Calculated properties

formula & system & theory & remark & result \\
\hline
gaseous Mg(OH)(OMe) & name: hydroxo(methoxo)magnesium & ωB97M-V//ωB97X-D3(BJ) & not checked against measurements & vertical ionization energy 9.69 eV; adiabatic IP 9.22 eV; electron affinity E(optimized neutral) − E(optimized anion) 0.23 eV; vertical photodetachment energy of the anion 0.82 eV \\
gaseous BHMe & name: hydrido(methyl)boron & PBE0-D3(BJ)//ωB97X-D3(BJ) & not checked against measurements & vertical ionization energy 8.11 eV; electron affinity E(optimized neutral) − E(optimized anion) -0.13 eV; vertical photodetachment energy of the anion 0.13 eV \\
gaseous PdH2 & name: palladium dihydride & r²SCAN-D4//ωB97X-D3(BJ) & not checked against measurements; a species has a lower, rearranged form & vertical ionization energy 9.22 eV; adiabatic ionisation energy to the rearranged cation 7.16 eV; vertical electron affinity (VEA) 2.15 eV; electron affinity E(optimized neutral) − E(optimized anion) 2.08 eV \\
gaseous Mo(OMe)4 & name: tetramethoxomolybdenum & ωB97M-V//ωB97X-D3(BJ) & not checked against measurements; far from the other functionals; a ground state's spin is unsure & vertical ionization energy 6.77 eV \\
gaseous MoCl(CO)5 & name: pentacarbonylchloromolybdenum & ωB97M-V//ωB97X-D3(BJ) & not checked against measurements & vertical ionization energy 8.09 eV; vertical electron affinity (VEA) 2.92 eV; electron affinity E(optimized neutral) − E(optimized anion) 3.19 eV; vertical photodetachment energy of the anion 3.57 eV \\
gaseous RuCl(CO)3 & name: tricarbonylchlororuthenium & B2GP-PLYP-D3(BJ)//ωB97X-D3(BJ) & not checked against measurements & vertical ionization energy 9.35 eV; adiabatic IP 8.04 eV; vertical electron affinity (VEA) 2.90 eV; electron affinity E(optimized neutral) − E(optimized anion) 3.24 eV; vertical photodetachment energy of the anion 3.99 eV \\
gaseous ZnEt(vinyl) & name: ethyl(vinyl)zinc & r²SCAN-D4//ωB97X-D3(BJ) & not checked against measurements & vertical ionization energy 8.67 eV; adiabatic IP 8.21 eV \\
gaseous AsH2Cl & name: chloroarsine & ωB97M-V//ωB97X-D3(BJ) & - & vertical ionization energy 10.29 eV \\
gaseous LaCl2(OMe) & name: dichloro(methoxo)lanthanum & ωB97M-V//ωB97X-D3(BJ) & not checked against measurements & vertical ionization energy 10.24 eV; adiabatic IP 9.39 eV; vertical electron affinity (VEA) 0.83 eV; electron affinity E(optimized neutral) − E(optimized anion) 0.92 eV; vertical photodetachment energy of the anion 1.06 eV \\
gaseous ZrCl3 & name: zirconium trichloride & CCSD(T)//ωB97X-D3(BJ) & - & vertical ionization energy 8.08 eV \\
gaseous SbF2Cl & name: chlorodifluoroantimony & r²SCAN-D4//ωB97X-D3(BJ) & not checked against measurements & vertical ionization energy 11.29 eV; adiabatic IP 11.10 eV; vertical electron affinity (VEA) 0.28 eV; electron affinity E(optimized neutral) − E(optimized anion) 1.46 eV; vertical photodetachment energy of the anion 3.18 eV \\
gaseous In(SH)2 & name: bis(sulfanyl)indium & ωB97M-V//ωB97X-D3(BJ) & not checked against measurements & vertical ionization energy 8.06 eV; adiabatic IP 7.14 eV; vertical electron affinity (VEA) 2.09 eV; electron affinity E(optimized neutral) − E(optimized anion) 2.63 eV; vertical photodetachment energy of the anion 2.98 eV \\
gaseous AlCl2(NHMe) & name: dichloro(methylamido)aluminium & ωB97M-V//ωB97X-D3(BJ) & - & vertical ionization energy 9.52 eV \\
gaseous AlMe2(acac) & name: (acetylacetonato)dimethylaluminium & r²SCAN-D4//ωB97X-D3(BJ) & not checked against measurements & vertical ionization energy 8.08 eV; adiabatic IP 7.76 eV; vertical electron affinity (VEA) 0.35 eV; electron affinity E(optimized neutral) − E(optimized anion) 0.79 eV; vertical photodetachment energy of the anion 1.03 eV \\
gaseous Zr(vinyl)Cl3 & name: trichloro(vinyl)zirconium & ωB97M-V//ωB97X-D3(BJ) & not checked against measurements & vertical ionization energy 10.58 eV; adiabatic IP 9.41 eV; vertical electron affinity (VEA) 0.71 eV; electron affinity E(optimized neutral) − E(optimized anion) 1.37 eV; vertical photodetachment energy of the anion 1.79 eV \\
gaseous TiHCl2 & name: dichlorohydridotitanium & PBE0-D3(BJ)//ωB97X-D3(BJ) & not checked against measurements & vertical ionization energy 9.14 eV; vertical electron affinity (VEA) 1.54 eV; electron affinity E(optimized neutral) − E(optimized anion) 1.81 eV; vertical photodetachment energy of the anion 2.18 eV \\
gaseous GaMe3(C2H4) & name: (ethylene)trimethylgallium & r²SCAN-D4//ωB97X-D3(BJ) & not checked against measurements & vertical ionization energy 8.82 eV; adiabatic IP 7.92 eV; electron affinity E(optimized neutral) − E(optimized anion) 0.58 eV; vertical photodetachment energy of the anion 1.84 eV \\
gaseous NH2 & name: amino radical & ωB97M-V//ωB97X-D3(BJ) & not checked against measurements & vertical ionization energy 12.07 eV; vertical electron affinity (VEA) 0.66 eV; electron affinity E(optimized neutral) − E(optimized anion) 0.67 eV; vertical photodetachment energy of the anion 0.66 eV \\
gaseous PH(NH2) & name: amidohydridophosphorus & CCSD(T)//ωB97X-D3(BJ) & not checked against measurements; a structure keeps a stray imaginary mode & vertical ionization energy 7.39 eV; adiabatic IP 7.34 eV; electron affinity E(optimized neutral) − E(optimized anion) 0.58 eV \\
gaseous Rh(O2CH) & name: (formato)rhodium & r²SCAN-D4//ωB97X-D3(BJ) & not checked against measurements & vertical ionization energy 8.57 eV; adiabatic IP 8.23 eV; vertical electron affinity (VEA) 1.09 eV \\
gaseous WHCl4 & name: tetrachlorohydridotungsten & PBE0-D3(BJ)//ωB97X-D3(BJ) & not checked against measurements & vertical ionization energy 8.34 eV; adiabatic IP 8.11 eV; vertical electron affinity (VEA) 2.42 eV; electron affinity E(optimized neutral) − E(optimized anion) 3.01 eV; vertical photodetachment energy of the anion 3.51 eV \\
gaseous SnMe3(GeH3) & name: (germyl)trimethyltin & B2GP-PLYP-D3(BJ)//ωB97X-D3(BJ) & not checked against measurements & vertical ionization energy 9.09 eV; adiabatic IP 8.22 eV \\
gaseous YCl2(NCO) & name: dichloro(isocyanato)yttrium & r²SCAN-D4//ωB97X-D3(BJ) & not checked against measurements & vertical ionization energy 10.22 eV; adiabatic IP 9.98 eV; vertical electron affinity (VEA) 1.51 eV; electron affinity E(optimized neutral) − E(optimized anion) 1.62 eV; vertical photodetachment energy of the anion 1.80 eV \\
gaseous S(OMe)2 & name: dimethoxosulfur & B2GP-PLYP-D3(BJ)//ωB97X-D3(BJ) & not checked against measurements & vertical ionization energy 8.65 eV; adiabatic IP 8.06 eV; electron affinity E(optimized neutral) − E(optimized anion) 0.14 eV; vertical photodetachment energy of the anion 2.38 eV \\
gaseous WO(NMe2) & name: (dimethylamido)oxotungsten & PBE0-D3(BJ)//ωB97X-D3(BJ) & not checked against measurements & vertical ionization energy 7.67 eV; vertical electron affinity (VEA) 0.92 eV \\
gaseous OsF2 & name: osmium difluoride & CCSD(T)//ωB97X-D3(BJ) & not checked against measurements & vertical ionization energy 9.93 eV; adiabatic IP 9.80 eV; vertical electron affinity (VEA) 2.41 eV; electron affinity E(optimized neutral) − E(optimized anion) 2.45 eV; vertical photodetachment energy of the anion 2.52 eV \\
gaseous AlF2(NH2) & name: amidodifluoroaluminium & CCSD(T)//ωB97X-D3(BJ) & - & vertical ionization energy 10.82 eV \\
gaseous CH3Cl & name: chloromethane & r²SCAN-D4//ωB97X-D3(BJ) & this method's mean absolute error is over its lab check's limit & vertical ionization energy 11.13 eV \\
gaseous AlH2(hmds) & name: (bis(trimethylsilyl)amido)dihydridoaluminium & ωB97M-V//ωB97X-D3(BJ) & - & vertical ionization energy 8.88 eV \\
gaseous GaCl2(OSiH3) & name: dichloro(siloxo)gallium & CCSD(T)//ωB97X-D3(BJ) & not checked against measurements & vertical ionization energy 11.57 eV; adiabatic IP 10.44 eV; vertical electron affinity (VEA) 0.37 eV; electron affinity E(optimized neutral) − E(optimized anion) 1.74 eV; vertical photodetachment energy of the anion 3.22 eV \\
gaseous AsCl2(NEtMe) & name: dichloro(ethylmethylamino)arsine & CCSD(T)//ωB97X-D3(BJ) & not checked against measurements & vertical ionization energy 9.14 eV; electron affinity E(optimized neutral) − E(optimized anion) 1.25 eV; vertical photodetachment energy of the anion 3.07 eV \\
gaseous CrO2Cl(NH2) & name: amidochlorodioxochromium & ωB97M-V//ωB97X-D3(BJ) & not checked against measurements; the double hybrid and the other functionals disagree & vertical ionization energy 10.79 eV; adiabatic IP 10.33 eV \\